Calculated properties

## rhombohedral Ti4Zr2C5 [R-3m]
DFT-HSE06 results
density of states within about 0.4 eV of the Fermi level: 0.381 states/eV per atom

## tetragonal CoNi6Cu [P4/mmm], neutral antisite copper on the nickel sublattice (next to 4 Co and 8 Ni), cell size N_atoms = 32
r2SCAN+rVV10 results
density of states within about 0.4 eV of the Fermi level: 0.980 states/eV per atom
spin polarisation near the Fermi level: -69.88 %
net spin moment of the cell: 22.76 μB
largest spin moment on one atom: 2.079 μB